Simulation summary

r²SCAN run on Ti3Si2N6 in P-3m1 finished: CIELAB L* = 39, CIELAB a* = 21, b* color value (+ yellow, − blue) = -19, lowest of the three principal plasma energies = 0.12 eV